Calculated properties

Ba6 Fe4 La2 O15 (Cc), interstitial cadmium atom; r2SCAN+U; binding energy of one added Cd atom: -3.27 eV; volume that one added Cd atom takes up: 24.8 Å³; change of the cell's net moment with one Cd atom added: 0.00 μB
Gd2 O4 Sr1 (Pnma), interstitial cadmium atom; r²SCAN (remark: with the framework broken); binding energy of one added Cd atom: -5.48 eV
Sb1 Sc3 Te3 (I4<sub>1</sub>32), interstitial cadmium atom; r2SCAN+rVV10; binding energy of one added Cd atom: -0.61 eV; volume that one added Cd atom takes up: 12.0 Å³; change of the cell's net moment with one Cd atom added: 0.00 μB
Al3 N4 Sc1 (Cm), interstitial cadmium atom; r²SCAN (remark: with the framework broken); binding energy of one added Cd atom: -7.82 eV
Zr2BN (Cmcm), interstitial Cd; r²SCAN (remark: with one B atom pushed out of its site, with the framework broken); binding energy of one added Cd atom: -5.40 eV
Cu1 Ga5 O8 (F-43m), interstitial cadmium atom; r²SCAN (remark: with one Cu atom pushed out of its site, with the framework broken); binding energy of one added Cd atom: -2.86 eV
Ca4 Cu1 Pd3 (Pmm2), interstitial cadmium atom; r²SCAN (remark: with one Pd atom pushed out of its site, with the framework broken); binding energy of one added Cd atom: -0.30 eV
YCo(CN)<sub>6</sub> (yttrium hexacyanocobaltate) (P6<sub>3</sub>/mmc), interstitial cadmium atom; r²SCAN; binding energy of one added Cd atom: -0.86 eV; volume that one added Cd atom takes up: -0.5 Å³; change of the cell's net moment with one Cd atom added: 0.00 μB